We ran rev-vdW-DF2 on cleavage of AlCl3* into AlCl2* and Cl* on NiAl(110) with Al/Ni termination and 3.0 preadsorbed EtCp per nm² (1.64 nm² cell) (remark: this method missed its lab check on clean surfaces' barriers; it binds differently on the clean surface; the clean surface's cell may differ in width) and found that its energy of the transition state less that on the clean surface, both relative to the gas is 0.44 eV.